Compound; System; Theory; Remark; Result
P at a Σ = 11 (113)[11̄0] symmetric tilt GB in body-centred cubic Mo; most favorable segregation site, 1 solute per 0.99 nm²; r2SCAN; -; "closest P-Mo separation at the solute atom 2.43 Å; Bader charge of the phosphorus solute -1.17 e; Voronoi volume of the P solute 13.8 Å^3"
P segregated to the coincidence interface between Mo(110) and N-terminated wurtzite AlN(0001̄); lowest-energy site, one solute atom per 0.84 nm², 6:5 surface unit cell match, twist angle 19.5°, AlN strain 1.4% and -0.6%; r2SCAN; an idealized interface, with no sites tried inside the AlN; "closest P-Mo separation at the solute atom 2.40 Å; closest P-N separation at the solute atom 2.95 Å; closest P-Al separation at the solute atom 2.96 Å; Bader charge of the phosphorus solute -0.98 e; Voronoi volume of the P solute 14.4 Å^3"